Computed values

At the HSE06 level, Ag1 Ni2 S4 (space group P2/m, no. 10) (at 3 GPa) shows a calculated band gap of 0.0 eV. According to rev-vdW-DF2, Bi1 Se3 Sn1 (space group R3̄, no. 148) (ε_biax = +1.6% in the (0001) plane, all other strains zero) has a calculated band gap of 0.0 eV. At the PBEsol level, La4OsRhFe2Si8 (space group Cm) (+0.5% biaxial strain in the (001) plane) shows a calculated band gap of 0.0 eV. According to LDA, Mo7 Ni2 Rh1 (space group P3m1, no. 156) has a calculated band gap of 0.0 eV. According to PBEsol, Cs2 Mg1 P2 Pb1 (space group P4̄m2, no. 115) has a calculated band gap of 0.0 eV. At the r²SCAN level, Co1 Cu2 Ga1 Sc4 (space group R3̄m, no. 166) shows a calculated band gap of 0.0 eV. At the PBEsol level, B1 Pt4 U1 (space group P6/mmm, no. 191) (ε_biax = +1.5% in the (112̄0) plane, all other strains zero) shows a calculated band gap of 0.0 eV. At the WC level, Pb3 S4 Sn1 (space group P4/mmm, no. 123) (P4/mmm ordering) shows a calculated band gap of 0.0 eV. According to HSE06+D3, H1 S2 Sb1 (space group C2/m, no. 12) has a calculated band gap of 2.0 eV. According to HSE06, CSi5 (space group C222) has a calculated band gap of 0.4 eV. According to N12-SX, Bi2 O6 Te1 (space group Cmce, no. 64) has a calculated band gap of 3.0 eV. According to HSE06, RaSb2O6 (space group P-31m) has a calculated band gap of 4.6 eV. At the HSE06+D3(BJ) level, C3 S8 (space group P1̄, no. 2) (at 1 GPa) shows a calculated band gap of 2.1 eV. At the HSE06 level, Ag2 Al5 Cu2 Ni1 (space group Cm, no. 8) shows a calculated band gap of 0.0 eV. At the HSE06+D3 level, C14H4S12 (space group P21) (-1.6% uniaxial strain along [100]) shows a calculated band gap of 2.2 eV. At the HSE06 level, Al1 Cd3 Ni4 (space group I4/mmm, no. 139) shows a calculated band gap of 0.0 eV. According to PBEsol+U, Cr1 O6 Rh1 Tl1 (space group P312, no. 149) (remark: doubtful) has a calculated band gap of 0.0 eV. At the AM05 level, SrBi2O6 (space group P-31m) (at 2.5 GPa) shows a calculated band gap of 1.5 eV. When SrBi2O6 (P-31m) at ambient pressure is measured, the optical gap is 2.0 eV (diffuse reflectance). At the r²SCAN level, In2 S1 Sn1 Te2 (space group P3m1, no. 156) shows a calculated band gap of 0.0 eV. According to PBEsol, Ag1 Cs2 F6 Rh1 (space group Fm3̄m, no. 225) has a calculated band gap of 1.2 eV. According to vdW-DF2, S2 Se4 Ta2 W1 (space group P3m1, no. 156) has a calculated band gap of 0.0 eV. At the HSE06 level, Ni1 Se4 W1 (space group P2/c, no. 13) (ε_[100] = +1.5%, uniaxial) shows a calculated band gap of 0.0 eV. At the LDA level, Ge1 O6 Si2 (space group C222, no. 21) (+1.6% biaxial strain parallel to (001)) shows a calculated band gap of 4.5 eV. At the r²SCAN level, Au2 Hg1 Sc3 (space group P4/mmm, no. 123) shows a calculated band gap of 0.0 eV.